Crystal	Space group	System	Theory	Remark	Result
TiWO4	Pnc2	-	DFT (PBEsol)	-	volume 11 Å³ per atom
Cd8S2Se5Te	No. 8	neutral tellurium antisite on the selenium site (site 5 of 5), calculated in a cell of 32 atoms	HISS	-	computed widest gap near the Fermi level 1.574 eV; computed gap between filled and empty levels 1.574 eV
VSe2H	No. 160	two-dimensional crystal, thickness of 3 layers	HSE06+D3(BJ)	-	electron affinity 4.1 eV
Tl4CdHgSe4	No. 10	-	DFT-LDA	-	volume 27 Å³ per atom
Sc2VAlO6	No. 146	oxygen-site nitrogen (site 2 of 2), dopant: N, 16.7%	PBEsol+DMFT	-	largest lasting moment of a d shell in the paramagnet 1.034 μB; largest instantaneous moment of a d shell 1.650 μB
ZrTaC	No. 10	-	HSEsol	-	computed band gap 0.0 eV
B2 PdCu	-	palladium-site gallium, 1 in every 16 substituted	DFT (r2SCAN)	-	density of states within about 0.4 eV of the Fermi level 0.499 states/eV per atom
Ti2CoAl	No. 8	titanium-site vanadium (3-fold site), 1 in every 18 substituted	SevenNet-0 (machine-learned potential)	-	substitution energy 0.5 eV
Mn2FeCoC4	No. 5	-	hybrid DFT (HSE06)	-	computed band gap 0.0 eV
Pr2O2Te(100)	No. 139	5.9 Å thin film	PBEsol+SOC	-	net magnetic moment 0.8 μB per atom
CaSiF6	No. 148	neutral silicon-site vacancy, 32-atom supercell, referenced to the pure elements	hybrid DFT (HSE06)	doubtful: it includes the strain energy of another functional's geometry	formation energy 20.9 eV
LaYNi4Sn2	No. 187	-	PET-OMat-S (machine-learned potential)	-	volume 19 Å³ per atom
ZrSbSe	No. 12	antimony-site germanium, 1 in every 10 substituted	hybrid DFT (HSE06)	-	substitution energy 0.4 eV
Ca2RuIrO6	No. 12	-	optB88-vdW	-	density of states within about 0.4 eV of the Fermi level 0.617 states/eV per atom; spin polarisation near the Fermi level -1.61 %; largest spin moment on one atom 0.575 μB
TaWS3Se	Pm	Cl substituting for S (site 6 of 6), 1 in 12	optB88-vdW	doubtful: the cells may differ in a second way, such as a distortion that only some of them made, so their differences needn't come from the stated change	density of states within about 0.4 eV of the Fermi level 0.365 states/eV per atom
CaYNi4Si4	No. 65	-	DFT (r2SCAN)	-	lattice constant a 5.591 Å; lattice constant b 5.613 Å; lattice constant c 9.539 Å